Computed values

Calculations on Hf on Si's site in 3C-SiC (F-43m) (neutral, 1e20 defects/cm³) with PBEsol (partly with r2SCAN force constants) + T-matrix and Boltzmann transport (remark: the same calculation in r2SCAN missed its lab check; from a small supercell, whose images affect the defect strongly) yield an avg. phonon-defect scattering rate (ΔM only, f = 2 THz) of 3.5 ns⁻¹, an avg. phonon-defect scattering rate (ΔM only, f = 3 THz) of 47 ns⁻¹, an avg. phonon-defect scattering rate (ΔM only, f = 4 THz) of 660 ns⁻¹, an avg. phonon-defect scattering rate (ΔM only, f = 6 THz) of 120 ns⁻¹, an avg. phonon-defect scattering rate (ΔM only, f = 8 THz) of 66 ns⁻¹ and an avg. phonon-defect scattering rate (ΔM only, f = 12 THz) of 68 ns⁻¹.